Simulation summary

With LAK, we obtain for NiAs-type MoN (space group P6₃/mmc) a DOS near EF (about ±0.2 eV) of 0.462 states/eV per atom and an average Fermi velocity of 7.046 10⁵ m/s.